Simulation summary

Calculations on MgPd2 in C2/m with r2SCAN meta-GGA yield a ρλ along the worst axis of 16.0 ×10⁻¹⁶ Ω m². With r²SCAN shifted to the HSE06 gap, we obtain for SrPdWO6 in P312 a n(E ⊥ c) at 589 nm of 2.48 and a real part of the refractive index for E ∥ c at 589 nm of 2.16.